Simulation summary

Li5CrBr2Cl6 in Cmmm by r²SCAN+U → average volume per atom 20 Å3/atom
LaRhPdSi2 in I-4m2 by DFT-r2SCAN → average volume per atom 18 Å3/atom